rhombohedral CH₆BF₄N₃ (space group R3m) by r²SCAN+D3(BJ) (remark: doubtful) -> hole eff. mass (directional harmonic avg.) 3.794 m₀
orthorhombic Co₃GeSi (space group Cmcm), ε_biax = -1.6% in the (001) plane by DFT (PBEsol) -> near-Fermi-level density of states (DOS, window half-width ≈ 0.2 eV) 0.541 states/eV per atom, degree of spin polarisation around EF -3.21 %, maximum site-projected spin moment 0.600 μ_B, ⟨σ∥⟩ (tension positive) -5.483 GPa
Mn2Fe5Ni3 (space group P2/m) by MACE-MPA-0 (machine-learned potential) -> frequency of the lowest Γ-point optical mode (negative values denote imaginary frequencies) 82.56 1/cm
hexagonal WTaS₄ (tungsten tantalum sulfide) (space group P-6m2) by rev-vdW-DF2 (remark: without LO-TO splitting) -> highest Γ-point phonon frequency 410 1/cm